{"compound": "Si(111), with one OH on each top Si atom", "system": "reaction O-H* + MoO2Cl2 → O-MoO2Cl* + HCl (first ligand exchange), 1.15 nm² cell", "method": "HSE06-D3(BJ)//r2SCAN+rVV10 with a CCSD(T) cluster correction", "remark": "r2SCAN+rVV10 missed its lab check on barriers", "activation energy with respect to the adsorbed reactant [eV]": 0.93, "reverse activation energy from the adsorbed products [eV]": 0.78, "overall reaction barrier, maximum energy rise from any state to a subsequent state, including product desorption [eV]": 0.93}